{"formula": "ZrCS", "sg": "C2/m", "case": "-2% biaxial strain in the (001) plane", "xc": "PET-OMat-S (machine-learned potential)", "E_strained − E_unstrained [meV per atom]": 8.680, "⟨σ_∥⟩ (tension positive) [GPa]": -4.754}
{"formula": "silica", "sg": "P212121", "case": "+1.5% biaxial strain in the (100) plane", "xc": "Vashishta (force field)", "E_strained − E_unstrained [meV per atom]": 1.310, "⟨σ_∥⟩ (tension positive) [GPa]": 0.982}
{"formula": "ordered SnS0.125Te0.875", "sg": "Pmmm", "case": "-1% biaxial strain in the (100) plane", "xc": "PBEsol", "E_strained − E_unstrained [meV per atom]": 2.025, "⟨σ_∥⟩ (tension positive) [GPa]": -0.994}
{"formula": "SnSSe", "sg": "P63mc", "case": "-1.5% biaxial strain in the (0001) plane", "xc": "PBE+D3", "E_strained − E_unstrained [meV per atom]": 4.676, "⟨σ_∥⟩ (tension positive) [GPa]": -2.029}
{"formula": "NaTaSO2", "sg": "P4/mmm", "case": "+1% biaxial strain in the (110) plane", "xc": "r2SCAN", "E_strained − E_unstrained [meV per atom]": 2.286, "⟨σ_∥⟩ (tension positive) [GPa]": 2.546}
{"formula": "LaNi3", "sg": "R-3m", "case": "+2% uniaxial strain along [1-100], other dimensions held", "xc": "PBEsol", "E_strained − E_unstrained [meV per atom]": 3.256, "longitudinal stress in uniaxial tension (+) or compression (−) [GPa]": 3.607}
{"formula": "ordered Ge0.875Si0.125", "sg": "Cmm2", "case": "-1% biaxial strain in the (001) plane", "xc": "GFN1-xTB (tight binding)", "E_strained − E_unstrained [meV per atom]": 1.978, "⟨σ_∥⟩ (tension positive) [GPa]": -1.367}
{"formula": "2H-WSSe", "sg": "P63mc", "case": "+3.6% shear strain between [0001] and [11-20]", "xc": "GFN1-xTB (tight binding)", "E_strained − E_unstrained [meV per atom]": 1.041, "shear component of the stress tensor [GPa]": 0.491}